DFT results

PBEsol (partly with r2SCAN force constants) + T-matrix and Boltzmann transport run on 4H-silicon carbide (space group P6_3mc), W dopant on a Si site (WSi), 1×10²⁰ cm⁻³ neutral defects on silicon k sites in 4H, 2 unpaired spins each, averaged over crystal directions (remark: the same calculation in r2SCAN missed its lab check; leaves out scattering by the defect's spin or reorientation; from a small supercell, whose images affect the defect strongly) finished: lattice thermal conductivity at 200 K = 163 W/(m K), lattice thermal conductivity at 400 K = 102 W/(m K), lattice thermal conductivity at 600 K = 76.3 W/(m K)
r2SCAN on r2SCAN+rVV10 geometries run on clean Ru(0001), N atom (in C2H6N; bonded to 2 C, and to 2 Ru of the surface) of reacted Ta(NMe2)5 (split into C8H24N4Ta (on Ru) and C2H6N (on Ru)), surface coverage 0.99 nm⁻² (remark: other products may be lower) finished: Bader charge of N (ground state) = -1.08 e, Bader charge of N (with the core hole, counting its charge) = -1.13 e, adsorbate's gain of Bader electrons with the core hole (which overstates the charge transfer) = 0.73
RPBE run on Cl at the coincidence interface of Ru(0001) with Al-terminated α-Al2O3(0001), one impurity atom per 0.76 nm², near-coincidence match of 3:1 surface cells, in-plane rotation 30°, misfit accommodated by straining Al2O3 -1.6% and -1.6% (remark: the same calculation in r2SCAN missed its lab check; an idealized interface, with no sites tried inside the Al2O3; the cell's two interfaces act on each other across the thin layer; a lower structure may exist) finished: Rice-Wang change in the work of separation per solute atom (negative if embrittling) (solute on the Ru fracture surface) = -4.35 eV
scalar-relativistic r2SCAN run on selenium–rhenium neutral-atom pair in isolation, most stable electronic state found, E = 0 for the dissociated atoms (remark: not checked against measurements) finished: interaction energy (0.8 Å apart) = 516.7 eV, interaction energy (0.9 Å apart) = 317.5 eV
r2SCAN-D4//ωB97X-D3(BJ) run on gas-phase EI fragmentation GeH2(GeH3) + e⁻ → [GeH(GeH3)]⁺ + H + 2e⁻ (remark: not checked against measurements) finished: thermochemical threshold energy at 0 K = 10.78 eV
r2SCAN+rVV10 run on polar o-phase (Pca21) Hf0.5Zr0.5O2 (101) film with 8 layers of metal ions and vacuum on both sides, polarization along c, alternating Hf and Zr planes, 3 O per 37 Å² cell on each surface replaced by 2 F each (remark: not checked against measurements) finished: mean cation Bader charge in cation layer 7 (counted from the polarization's positive face) = 2.70 e, mean cation Bader charge in cation layer 8 (counted from the polarization's positive face) = 2.74 e
HISS run on baddeleyite-type hafnium oxide, Mo interstitial (Mo_{i}), overall spin moment 2 μB when the defect charge is +4, 1 μB when it is +3 (remark: the spin is unsure; an unsure charge correction; the host also self-traps holes; such values missed their lab check) finished: vertical emission energy if radiative (hole capture at charge +3) = 1.53 eV, vertical photoionization energy (hole release from charge +4) = 3.36 eV
HSE06 on r2SCAN geometries run on amorphous InGaZnO_x (In/Ga/Zn molar ratio 3/1/1), O atom (bonded to 3 In and 1 Zn; to 2 In and 1 Zn without the defect; 4.00 Å from the defect) at an O vacancy holding one H (charge -1; as H on metal; the missing O was bonded to 3 In and 1 Ga; nearest metals Ga at 1.7 Å, In at 2.4 Å, In at 2.6 Å, In at 2.9 Å and In at 3.4 Å) (remark: such values missed their lab check; a learned potential made the glass; it may ionize in a larger cell; metals trap two of the electrons, and in HSE06 such forms are almost never as stable as charge +1; includes a lasting rearrangement of the glass) finished: quadrupole coupling C_Q of ¹⁷O = 2.64 MHz